- low-density a-InGaZnO$_{4}$ (ρ = 5.24 g/cm³), Zn atom (with a share of the trapped electrons; neighbours O at 1.95 and 2.27 Å; H at 1.75 Å; nearest metal Ga at 2.32 Å; 1.75 Å from the defect) at an O vacancy holding one H (charge -1; as H on metal; the missing O was bonded to 1 In and 2 Zn; nearest metals Zn at 1.9 Å, In at 2.4 Å, Zn at 2.8 Å, Ga at 3.2 Å and Ga at 3.4 Å): LAK on r2SCAN geometries (remark: such values missed their lab check; a learned potential made the glass; metals trap two of the electrons, and in HSE06 such forms are almost never as stable as charge +1; the sign means little, as η is near 1) quadrupole coupling C_Q of ⁶⁷Zn 34.1 MHz, field-gradient asymmetry η 0.93